DFT results

When La7AsBr12 (R-3, no. 148) is calculated with r2SCAN+rVV10, the resistivity times mean free path along worst axis is 354 ×10⁻¹⁶ Ω m².

When Ca2Pd2Al (Fdd2) is calculated with r²SCAN, the field gradient Vzz (Ca) is -2.77 ×10²¹ V/m², the field gradient's asymmetry (Ca) is 0.85, the quadrupole coupling size (Ca) is 2.73 MHz, the highest NQR line (Ca) is 0.540 MHz, the field gradient Vzz (Pd) is -10.9 ×10²¹ V/m² and the field gradient's asymmetry (Pd) is 0.46.